Calculated properties

DFT (r2SCAN) gives a neutral Gd monovacancy (V_Gd) (20-fold site) in GdCo₄B (space group P6/mmm, No. 191) (periodic cell with 36 atoms) a D(E) averaged from about 0.4 eV below to about 0.4 eV above EF of 0.771 states/eV per atom, a spin polarization P close to the Fermi level of -52.00 %, a net spin magnetisation per cell of 64.04 μB and a largest local spin magnetic moment μ_spin of 6.824 μB.